Task: estimate the B2GP-PLYP-D3(BJ)//ωB97X-D3(BJ) result for the gas-phase dissociative electron attachment e⁻ + Co(NH2)(cod) → Co(NH2)⁻ + cod (cod: 1,5-cyclooctadiene) (remark: not checked against measurements; spin-contaminated).
Answer: thermochemical threshold energy at 0 K 0.89 eV

Q: What does B2GP-PLYP-D3(BJ)//ωB97X-D3(BJ) give for the gas-phase dissociative ionization e⁻ + Ni(OH)(dmamp) → Ni(OH)⁺ + dmamp + 2 e⁻ (dmamp: 1-dimethylamino-2-methyl-2-propoxo) (remark: not checked against measurements)?
A: The thermochemical threshold energy at 0 K is 13.13 eV.

Task: estimate the CCSD(T)//ωB97X-D3(BJ) result for gas-phase dissociative attachment (e + Mo(CO)3(NH3) → NH3 + Mo(CO)3⁻) (remark: not checked against measurements).
Answer: thermochemical threshold energy at 0 K -0.03 eV

Q: What does B2GP-PLYP-D3(BJ)//ωB97X-D3(BJ) give for the gas-phase dissociative ionization e⁻ + Ti(C5Me5)H3 → TiH3 + C5Me5⁺ + 2 e⁻ (remark: not checked against measurements)?
A: The thermochemical threshold energy at 0 K is 10.98 eV.

Task: estimate the CCSD(T)//ωB97X-D3(BJ) result for the gas-phase ion-pair formation e⁻ + VF5 → VF4⁺ + F⁻ + e⁻ (remark: not checked against measurements; some of this molecule's thresholds have a large triples correction).
Answer: thermochemical threshold energy at 0 K 9.76 eV

Task: estimate the ωB97M-V//ωB97X-D3(BJ) result for the gas-phase dissociative ionization e⁻ + Sn(OH)(iPr-amd) → Sn(OH) + iPr-amd⁺ (rearranged) + 2 e⁻ (iPr-amd: N,N'-diisopropylacetamidinato) (remark: not checked against measurements).
Answer: thermochemical threshold energy at 0 K 9.09 eV

Q: What does B2GP-PLYP-D3(BJ)//ωB97X-D3(BJ) give for the gas-phase dissociative electron attachment e⁻ + Hf(NHtBu)(OMe)3 → Hf(NHtBu)(OMe)2 + OCH3⁻ (remark: not checked against measurements)?
A: The thermochemical threshold energy at 0 K is 3.71 eV.

Q: What does ωB97M-V//ωB97X-D3(BJ) give for the gas-phase electron-impact process TiCl$_4$·THF + e⁻ → TiCl$_3$·THF + Cl⁺ + 2 e⁻ (thf: tetrahydrofuran) (remark: not checked against measurements)?
A: The thermochemical threshold energy at 0 K is 15.84 eV.